β-CSi, point defect Fe_Si, M_tot = 4 μ_B at q = 0, M_tot = 5 μ_B at q = -1 by DD-r2SCAN (remark: such values missed their lab check) → vertical PL energy, conduction band electron captured by the defect at q = 0 1.19 eV, vertical photoionization energy for electron emission from charge state -1 1.77 eV, vertical photoluminescence energy for hole capture at charge -1 0.84 eV, vertical valence-band-to-defect transition energy, initial charge 0 1.41 eV